PET-MAD-S 1.6 (machine-learned potential) run on AsGa2AlN4 in Pm finished: bulk modulus B = 150 GPa
PBEsol run on Al3 As2 P1 in P3m1, trigonal finished: bulk modulus B = 77 GPa
PET-OMat-S (machine-learned potential) run on Al1 As6 Ga2 In3 in P31m, trigonal finished: bulk modulus B = 51 GPa
PET-MAD-S 1.6 (machine-learned potential) run on Cl1 F1 K2 in P4/mmm, tetragonal finished: bulk modulus B = 24 GPa
SevenNet-l3i5 (machine-learned potential) run on Cs4RuPtF12 in P-3m1 finished: bulk modulus B = 17 GPa
MACE-MPA-0 (machine-learned potential) run on Co2 Fe1 Pt2 in I4/mmm, tetragonal finished: bulk modulus B = 210 GPa
PBEsol run on cubic BSb finished: bulk modulus B = 99 GPa
LDA run on Sn2Ge2SSe3 in Pm finished: bulk modulus B = 40 GPa
r2SCAN run on Ta4C3Si in P63/mmc finished: bulk modulus B = 281 GPa
PET-OMat-S (machine-learned potential) run on Al12 Mo1 Nb1 Ti2 in P4/mmm, tetragonal finished: bulk modulus B = 114 GPa
MACE-MPA-0 (machine-learned potential) run on Re1 Ta1 W1 in Amm2, orthorhombic finished: bulk modulus B = 349 GPa
MACE-MPA-0 (machine-learned potential) run on GeSi6C6Sn in R3m finished: bulk modulus B = 158 GPa